First-principles data

PET-OMat-S (machine-learned potential) predicts that Al6Fe6Cu3Mn [C2, monoclinic] ((010) plane strained biaxially by -0.5%) has an energy relative to the unstrained cell of 0.598 meV/atom and a mean in-plane stress, positive in tension of -1.606 GPa.
r²SCAN gives Al2In3BP6 [P3m1, trigonal] a lattice constant a of 3.926 Å, a lattice constant c of 19.42 Å, a density of 3.811 g/cm³, a mean distance to the nearest neighbour of 2.329 Å, a shortest distance from B to its first shell of neighbours of 1.938 Å and a longest distance from B to its first shell of neighbours of 1.938 Å.